[r²SCAN-L] Sc2MgBr6 (C2/m), neutral Sc monovacancy (V_Sc), 27-atom cell: density of states N(E) averaged over approximately EF ± 0.4 eV = 0.462 states/eV per atom
[GGA-PBEsol] GaAgSc (P-6m2), neutral Sc monovacancy (V_Sc), 36-atom cell: density of states N(E) averaged over approximately EF ± 0.4 eV = 0.603 states/eV per atom
[GFN1-xTB (tight binding)] Ge10Si5C (Pm), In incorporated on the Ge sublattice (In_Ge) (site 3 of 10), 1 in 20: density of states N(E) averaged over approximately EF ± 0.4 eV = 0.139 states/eV per atom
[GGA-PBEsol] ordered Ta0.5Nb0.5W0.5Mo0.5 (Cmm2), Zr incorporated on the Ta sublattice (Zr_Ta), 1 in 9 (remark: doubtful): density of states N(E) averaged over approximately EF ± 0.4 eV = 0.726 states/eV per atom